First-principles data

ordered Hf₀.₅Ti₀.₅N (C2/m, monoclinic), (010) face, 13.9 Å film
functional: DFT-LDA
remark: doubtful: it includes the strain energy of another functional's geometry
surface energy: 3.3 J/m2

MgZn₂Se₃ (P3m1, trigonal), (112̄0) face, 8.1 Å film
functional: r2SCAN meta-GGA
surface energy: 0.4 J/m2

HfZrWN₃ (C2, monoclinic)
functional: DFT (PBE)
density of states within about 0.4 eV of the Fermi level: 0.303 states/eV per atom

In₃AlGaN₂As₃ (Cm, monoclinic)
functional: MACE-MPA-0 (machine-learned potential)
formation energy: -0.2 eV/atom

W2Si3Ge (Amm2)
functional: r2SCAN meta-GGA
volume: 14 Å³/atom

ZnSn2O5 (Cmcm), (001) surface, 10.3 Å film
functional: DFT (PBEsol)
computed smallest direct gap: 0.885 eV

PtGeSb₂Te₅ (P3m1, trigonal)
functional: DFT-LDA
remark: doubtful: the k-mesh, or the interpolation on it, may be too coarse
density of states within about 0.4 eV of the Fermi level: 0.535 states/eV per atom

C54 titanium digermanide, substitutional Ta on the Ti site, 25% Ta
functional: MS2
density of states within about 0.4 eV of the Fermi level: 0.310 states/eV per atom